Calculated properties

- hydroxylated ($\bar{1}$11) surface of monoclinic HfO$_2$ (2.3 terminal OH/nm², 2.3 bridging OH/nm², 2.3 H$_2$O/nm²), Si atom (in Cl3Si; bonded to 3 Cl, and to 2 O of the surface) of reacted SiCl4 (split into Cl3Si (on Hf and O) and Cl (with no bond to the surface)), coverage 0.76 per nm²: r²SCAN ΔSCF on r²SCAN+rVV10 geometries (remark: not checked against measurements; other products may be lower) Si 2p3/2 CLS relative to Si coordinated to 4 Cl in an isolated SiCl$_4$ molecule -2.77 eV, initial-state component of the Si 2p3/2 binding energy shift with respect to Si coordinated by 4 Cl atoms in gaseous SiCl$_4$ -1.49 eV, final-state relaxation contribution to the Si 2p3/2 chemical shift from silicon bonded to 4 chlorine atoms in the free SiCl$_4$ molecule -1.28 eV